Calculated properties

We ran GGA-PBEsol on a neutral O-site vacancy (V_O) (site 3 of 4) in ordered Ta0.5Nb0.5PO5 (P4mm) (28-atom supercell, referenced to the pure elements) (remark: doubtful: it includes the strain energy of another functional's geometry) and found that its ΔEf is 6.87 eV.
We ran GGA-PBE on neutral antisite W on the Se sublattice (W_Se) (next to 3 W) in ordered W0.5Mo0.5SeTe (P3m1) (24-atom supercell, referenced to the pure elements) (remark: doubtful: it includes the strain energy of another functional's geometry) and found that its ΔEf is 5.11 eV.
When a neutral Ti-site vacancy (V_Ti) (next to 3 C and 3 N) in HfTi2CN2 (P3m1) (24-atom supercell, referenced to the pure elements) is calculated with vdW-DF2 (remark: doubtful: it includes the strain energy of another functional's geometry), the ΔEf is 4.25 eV.
When a neutral C-site vacancy (V_C) in sodium carbonate (P-1) (36-atom supercell, referenced to the pure elements) is calculated with r2SCAN+D3(BJ) (remark: doubtful: it includes the strain energy of another functional's geometry), the ΔEf is 6.80 eV.
We ran r2SCAN+SOC on a neutral S vacancy (next to 1 Mg, 1 Si and 2 Zn) in Mg2Zn2SiGeS8 (C2/m) (28-atom cell, from the pure elements) (remark: doubtful: it includes the strain energy of another functional's geometry) and found that its ΔEf is 1.60 eV.
We ran PBE+D3(BJ) on a neutral Te vacancy (site 1 of 3) in Zr2SeTe3 (P3m1) (24-atom cell, from the pure elements) and found that its ΔEf is 2.03 eV.
When neutral antisite P on the In sublattice (P_In) (site 1 of 6) in In3PAsSb (Pm) (24-atom supercell, referenced to the pure elements) is calculated with LDA (remark: doubtful: it includes the strain energy of another functional's geometry), the ΔEf is 1.86 eV.
We ran PET-OMat-S (machine-learned potential) on a neutral Hf-site vacancy (V_Hf) in a sheet of hafnium ditelluride (36-atom host supercell, Hf-rich regime) and found that its ΔEf is 4.25 eV.
We ran GGA-PBE on a neutral Se-site vacancy (V_Se) in NiBaSe2 (R-3m) (32-atom supercell, referenced to the pure elements) (remark: doubtful: it includes the strain energy of another functional's geometry) and found that its ΔEf is 2.07 eV.
When neutral O in an interstitial position (O_i) in cubic Laves phase Pt2Na (24-atom host supercell, Pt-rich regime) is calculated with SevenNet-0 (machine-learned potential), the ΔEf is -0.50 eV.
When neutral Cu in an interstitial position (Cu_i) in ordered WS1.5Se0.5 (P3m1) (+1% biaxial (0001) strain, 24-atom supercell, elemental reference states) is calculated with PBE+D3(BJ), the ΔEf is 2.02 eV.
We ran SCAN on a neutral Ba-site vacancy (V_Ba) in Al4Ba (I4/mmm) (+1.5% biaxial (001) strain, 25-atom supercell, Al-rich conditions) (remark: doubtful: it includes the strain energy of another functional's geometry) and found that its ΔEf is 1.89 eV.
When a neutral O-site vacancy (V_O) (3-fold site) in Cu7InO4 (C2/m) (24-atom supercell, referenced to the pure elements) is calculated with GGA-PBEsol, the ΔEf is 2.24 eV.
We ran GGA-PBEsol on neutral antisite In on the Sb sublattice (In_Sb) in AlInNSb (P3m1) (36-atom supercell, referenced to the pure elements) and found that its ΔEf is 0.58 eV.
When neutral antisite Mo on the Ti sublattice (Mo_Ti) in ordered Hf0.5Ti0.5MoSi2 (C2/m) (32-atom supercell, referenced to the pure elements) is calculated with PET-MAD-S 1.6 (machine-learned potential), the ΔEf is 0.70 eV.
We ran revPBE+D3(BJ) on neutral antisite Sb on the Te sublattice (Sb_Te) (site 9 of 9) in BiSb5Te9 (P1) (30-atom supercell, referenced to the pure elements) (remark: doubtful: it includes the strain energy of another functional's geometry) and found that its ΔEf is 0.82 eV.